* reaction (MeCp)* + O* → cyclo[C(CH2)CHCHCHCH]* + OH* on Ir(111): RPBE//rev-vdW-DF2 (remark: not checked against measurements) reaction energy for separately adsorbed reactants and products -0.12 eV
* α-cristobalite SiO2(101) terminated by 4.9 non-geminal single silanol groups per nm², reaction O-AlMe2* + H → O-AlMe(CH2)* + H2 (hydrogen abstraction by a radical; following O-H* + AlMe3 → O-AlMe2* + CH4; the grafted Al is bonded to one O and one OH of the surface), 1.63 nm² cell: transition-state theory on ωB97M-V//r2SCAN+rVV10 (remark: not checked against measurements) log10 of the rate in s⁻¹ per unoccupied site for gas-phase reactant at 1 Torr crossing the barrier at 100 °C 0.7, log10 of the rate in s⁻¹ per unoccupied site for gas-phase reactant at 1 Torr crossing the barrier at 200 °C 1.6, log10 of the rate in s⁻¹ per unoccupied site for gas-phase reactant at 1 Torr crossing the barrier at 300 °C 2.3, log10 of the rate in s⁻¹ per unoccupied site for gas-phase reactant at 1 Torr crossing the barrier at 400 °C 2.7
* COOH* → CO* + OH* on Mo(110): r2SCAN+rVV10//rev-vdW-DF2 (remark: the same calculation in rev-vdW-DF2 missed its lab check) reaction barrier measured from the adsorbed reactant 0.44 eV
* AlMe3 adsorbed on Ge(100)-(2×1), with one OH and one H on each dimer, and every OH on the same side of the row, coverage 0.78 per nm², reacted: split into AlC2H7O (with OH from the surface, on O) and CH3 (on Ge), 1 Al-C bond opened: ωB97M-V//r2SCAN+rVV10 (remark: not checked against measurements; counts from the monomer, though the vapour can be largely dimers; other products may be lower) E_ads for reactive adsorption from the gas phase (negative if exothermic) -2.81 eV
* elemental silicon (Si), substitutional chlorine (Cl_Si), net spin 0 μB at charge +1 and 1 μB at charge 0: DD-r2SCAN (remark: the spin is unsure; may be a broken-symmetry spin state) (+/0) donor level above the valence band 0.66 eV, (+/0) donor level below the conduction band 0.49 eV
* Pca2₁ ZrO2 with 3.12% Y on cation sites and 1.56% F on anion sites, stress-free, one quasi-random Zr31YO63F cell, uniform polarization reversal with oxygen crossing the cation planes, through Pbcm: r2SCAN+rVV10 (remark: this method missed its lab check; real films switch at far lower fields) forward intrinsic coercive field (maximum-slope estimate from the switching path) 13.6 MV/cm, intrinsic coercive field from the maximum slope of the switching path, backward 13.6 MV/cm
* a-In–Ga–Zn–O with cation ratio In:Ga:Zn = 1:3:2, O atom (bonded to 1 Ga and 2 Zn; 1.62 Å from the defect) at interstitial H (charge +1; as a hydroxyl; nearest metals Ga at 2.5 Å, Zn at 2.6 Å, Zn at 2.6 Å, Zn at 2.7 Å and Zn at 2.7 Å): LAK on r2SCAN geometries (remark: such values missed their lab check; a learned potential made the glass) nuclear quadrupole coupling constant C_Q of ¹⁷O 2.94 MHz
* process MoO(NH)(OH)(a) → MoO(H2O)N(a) on a β-Mo2N(001) slab terminated by Mo/N: RPBE//rev-vdW-DF2 (remark: this method puts whole depositions too far uphill) reaction energy for separately adsorbed reactants and products 0.97 eV
* aqueous [WO2F2(OH)2]²⁻ ion, octahedral, singlet: B3LYP-D4/C-PCM with 12 explicit outer waters (remark: a structure keeps a stray imaginary mode) mean length of the W–F bonds 2.147 Å, mean W–oxo bond distance 1.750 Å, mean W–OH bond distance 1.963 Å, number of hydrogen bonds donated to outer-sphere water molecules 2, number of H-bonds accepted by the solute from the outer waters 9
* 3C-SiC (F-43m), Au on Si's site, with the pure elements as reservoirs: r2SCAN with HSE06 band edges (remark: not checked against measurements) defect formation enthalpy with the Fermi energy at midgap 6.46 eV, favoured charge state with the Fermi energy at the middle of the band gap 0.00 e
* gas-phase DEA pathway of PH2(NCO) with PH2⁻ as the ionic fragment and NCO as the neutral fragment: CCSD(T)//ωB97X-D3(BJ) (remark: not checked against measurements) Eth (thermochemical, 0 K) 2.32 eV
* the Σ13 (510)[001] symmetric tilt grain boundary in fcc Ag: RPBE (remark: not checked against measurements) work of separation of the interface 0.90 J/m^2
* (2×2)-O/Ru(0001) (0.25 ML, hcp hollow), C atom (bonded to 3 H and C; one of 4 alike) of intact adsorbed SiH3(NiPr2), coverage 0.99 per nm²: PBEsol ΔSCF on r2SCAN+rVV10 geometries (remark: not checked against measurements; at best metastable, as a reacted form is lower; the hole is probably overscreened in this small cell) ΔBE(C 1s) vs. C bonded to 3 H and C in SiH3(NiPr2)(g) after adding Φ of the adsorbate-free surface -0.74 eV
* amorphous In-Ga-Zn oxide (In:Ga:Zn = 2:3:1), O atom (bonded to 1 In and 2 Ga; 2.98 Å from the defect) at an O vacancy holding one H (charge +1; as H on metal; the missing O was bonded to 1 In and 2 Ga; nearest metals Ga at 1.7 Å, In at 2.0 Å, Ga at 2.8 Å, Ga at 2.9 Å and Ga at 3.3 Å): DFT-r2SCAN (remark: not checked against measurements; a learned potential made the glass; without the cell's charged background, about 0.2 eV higher per unit of positive charge; with the core hole its sign may differ) O 1s binding energy shift without final-state effects, relative to the O average in the defect-free film -0.12 eV, change in the atom's initial-state O 1s binding energy on introducing the defect -0.18 eV
* interstitial O near the interface of amorphous HfO2 on amorphous In3GaZn2O8, 1.8 Å into the amorphous In3GaZn2O8 from interface 1, bonded to 1 Hf + 1 O at charge +2, bonded to 1 Hf + 2 Zn at charge -2: DFT-HSE06 (remark: one site in one model; a metastable level; the glass itself may hold the carrier; its depth differs with its charge; this method missed its lab check; includes rebonding) vertical charge transition level above the VBM of amorphous In3GaZn2O8 (charge +1 → 0) 2.77 eV, lattice relaxation energy following the vertical +1 → 0 transition 2.28 eV, configuration-coordinate difference ΔQ between the +1 and 0 charge states 13.2 amu^½ Å
* single Bi atom on unsupported 1H-phase MoS2 monolayer with one substitutional O at an upper-face S site: RPBE on r2SCAN+rVV10 geometries (remark: the same calculation in r2SCAN+rVV10 missed its lab check) maximum binding energy over all sites, relative to the free atom (positive = bound) -0.07 eV, transition-state energy relative to the isolated atom, for passage through the sheet 7.73 eV, energy relative to an adatom on the pristine sheet at its deepest site 0.02 eV, energy difference between the penetration transition state and an adatom on the pristine sheet, positive if the transition state is higher 7.67 eV